Within HSE06, Ba₄LiB₃N₆ (#229) is found to have a calculated least direct gap of 3.74 eV.
copper silver sulfide (#63) was studied in r²SCANh, where its energy of formation equals -0.23 eV/atom.
Within HSE06 with spin-orbit coupling, dipotassium tetrachloroplatinate (#123) is found to have a calculated band gap of 3.10 eV.
Within HSE06, SbSeBr (Pnma) is found to have a calculated band gap of 1.92 eV. When it is measured, the band gap is 1.84 eV (SbSI type).
Th₃Ca₃Sb₂Se₆ (#5) was studied in r²SCAN, where its volume equals 26.9 Å³/atom.
Within r²SCAN, Sn₂Au₂Sr (#139) is found to have a net moment of 0.00 μB/atom.
Within r²SCAN, Rb2UO4 (I4/mmm) is found to have a net moment of 0.00 μB/atom.
CaBe(CO3)2 (C2) was studied in r²SCAN, where its energy of formation equals -2.22 eV/atom.
VK₃As₂ (#72) was studied in r²SCAN, where its largest atomic moment equals 1.89 μB, its magnetisation equals 0.12 T, its size of the spin polarisation at Fermi level equals 100 % and its lead of parallel spins over the best other order equals 6.4 meV per magnetic atom.
Cu₃MnBaGe₃ (#129) was studied in r²SCAN+rVV10, where its net moment equals 0.00 μB/atom.
Within r²SCAN+rVV10, Bi₂Ag₃K₂Cs (#166) is found to have a density of 6.03 g/cm³, an energy above competing phases of -3 meV/atom and a cohesive energy of 2.49 eV/atom.
CrHfGe (#139) was studied in r²SCAN, where its shear modulus equals 88 GPa and its Young's modulus equals 215 GPa.